r2SCAN meta-GGA gives a neutral He interstitial defect (Heᵢ) in MnPd₃ (No. 194) (24-atom supercell, Pd-rich conditions) a defect formation energy of 3.51 eV.